With DFT-PBEsol, we obtain for Al1 In1 N4 Sc2 (space group P4mm, tetragonal) (remark: doubtful: the gap is so narrow that the bands may be crossed or inverted) a calculated smallest direct gap of 0.331 eV.

With DFT-HSE06, we obtain for Ba2Cu3AgO4 (space group C2/m) (+1% uniaxial strain along [010]) a calculated smallest direct gap of 2.814 eV.